r2SCAN gives substitutional S on the N site (next to 3 Mo and 3 Ti) in titanium molybdenum nitride TiMo$_{3}$N$_{4}$ [P$\bar{3}$m1] (25% S substitution) a density of states within about 0.4 eV of the Fermi energy of 0.481 states/eV per atom.

PBEsol predicts that substitutional Cu on the Pd site (next to 4 Co, 4 Pd and 4 Pt) in intermetallic MnCoPd$_{3}$Pt$_{3}$ [P$\bar{4}$m2] (8.33% Cu substitution) has a density of states within about 0.4 eV of the Fermi energy of 1.130 states/eV per atom, a spin polarization near the Fermi level of -27.36 %, a total magnetization of the cell of 29.64 μ_B and a maximum spin magnetic moment on a single atom of 3.718 μ_B.